Simulation summary

Calculations on Pt4VMnTa2 [Cmmm, No. 65] with PBEsol+SOC yield a net magnetic moment μ of 0.28 μ_B/atom.
Calculations on ScMnPt<sub>2</sub> [I4/mmm, #139] with HSE06 yield a net magnetic moment μ of 1.15 μ_B/atom.
Calculations on BaSr2NiS3O [C2/c] with HSE06 yield a net magnetic moment μ of 0.25 μ_B/atom.
With rev-vdW-DF2, we obtain for FeRhCoSi [F-43m, #216] (uniaxial strain ε = +1% along [001]) a net magnetic moment μ of 1.17 μ_B/atom.
With WC, we obtain for MgMnNi4Au2N2 [I4/mmm] (remark: not the ground state) a net magnetic moment μ of 0.35 μ_B/atom.
With HISS, we obtain for V<sub>3</sub>S<sub>3</sub>SeTe<sub>2</sub> [Cm, #8] a net magnetic moment μ of 0.33 μ_B/atom.
Calculations on Ca<sub>2</sub>CrO<sub>4</sub> [I4/mmm, #139] with LDA+U yield a net magnetic moment μ of 0.29 μ_B/atom.
With WC, we obtain for Co3Ge [Pm-3m] a net magnetic moment μ of 0.76 μ_B/atom.
With HISS, we obtain for FeC2N2S2 [C2/m] (remark: not the ground state) a net magnetic moment μ of 0.57 μ_B/atom.
With PBEsol, we obtain for FeCo<sub>3</sub>Pt<sub>2</sub> [P2/m, #10] a net magnetic moment μ of 1.42 μ_B/atom.
Calculations on La2Mn3CoGe4 [C222] with HSEsol yield a net magnetic moment μ of 1.37 μ_B/atom.
With r2SCAN, we obtain for CsCl-type NiMn (uniaxial strain ε = +3% along [001]) a net magnetic moment μ of 2.38 μ_B/atom.
With LDA, we obtain for VPd<sub>2</sub>Pt [P4/mmm, #123] (-2.4% biaxial (100) strain at constant perpendicular cell length) a net magnetic moment μ of 0.29 μ_B/atom.
Calculations on CoLi<sub>7</sub> [I4/mmm, #139] with PBEsol yield a net magnetic moment μ of 0.14 μ_B/atom.
Calculations on VRuAgAu [Pmmm, #47] with LDA yield a net magnetic moment μ of 0.27 μ_B/atom.
With WC, we obtain for VFeSb [P63/mmc] (-3% uniaxial strain along [1-100]) (remark: doubtful) a net magnetic moment μ of 0.00 μ_B/atom.
With r²SCAN+SOC, we obtain for Ba2LaRuO6 [R-3, #148] (under uniaxial strain of +1% in the [0001] direction) (remark: not the ground state) a net magnetic moment μ of 0.30 μ_B/atom.
With r2SCAN, we obtain for Ba<sub>2</sub>CoSn [R3m, #160] a net magnetic moment μ of 0.25 μ_B/atom.
Calculations on TiCo2In [Fm-3m] (on the lattice of HfCo2In) with OFR2 yield a net magnetic moment μ of 0.27 μ_B/atom.
Calculations on Mn<sub>3</sub>Rh [Pm-3m, #221] (+0.75% (001) biaxial strain) with HSE06 (remark: doubtful: the cell isn't fully relaxed) yield a net magnetic moment μ of 3.23 μ_B/atom.
Calculations on CoRh<sub>2</sub>Au [I-4m2, #119] with SCAN yield a net magnetic moment μ of 1.04 μ_B/atom.
Calculations on Sc<sub>2</sub>MnNbO<sub>7</sub> [Cm, #8] with HISS yield a net magnetic moment μ of 0.36 μ_B/atom.
Calculations on MnTe [Cmc2<sub>1</sub>, #36] with LDA yield a net magnetic moment μ of 0.00 μ_B/atom.
With HSE06, we obtain for Na<sub>2</sub>V<sub>2</sub>Br<sub>5</sub>Cl [Amm2, #38] (remark: not the ground state; doubtful: two programs disagree under PBEsol) a net magnetic moment μ of 0.60 μ_B/atom.
Calculations on Mn<sub>4</sub>HgSTe<sub>4</sub> [R3m, #160] (in the Mg<sub>4</sub>HgSTe<sub>4</sub> lattice) with PBEsol yield a net magnetic moment μ of 1.99 μ_B/atom.
With LDA, we obtain for Co7Ag [Fm-3m] a net magnetic moment μ of 1.37 μ_B/atom.
With TPSS, we obtain for Hf<sub>2</sub>TiSb [P4/mmm, #123] a net magnetic moment μ of 0.14 μ_B/atom.
Calculations on WCo<sub>4</sub>Al<sub>3</sub> [I4/mmm, #139] (in the WRu<sub>4</sub>Al<sub>3</sub> lattice) with r2SCAN yield a net magnetic moment μ of 0.40 μ_B/atom.
Calculations on FePt2Ni [P4/mmm] (-0.75% uniaxial strain along [001]) with HSEsol yield a net magnetic moment μ of 1.41 μ_B/atom.
Calculations on FePSe [Pmn21] with r²SCAN+rVV10 yield a net magnetic moment μ of 0.28 μ_B/atom.
With WC, we obtain for FeAl [Imma, #74] (+3% biaxial (001) strain at constant perpendicular cell length) a net magnetic moment μ of 0.99 μ_B/atom.
With PBEsol+SOC, we obtain for MnCa3C4 [C2/m, No. 12] a net magnetic moment μ of 0.25 μ_B/atom.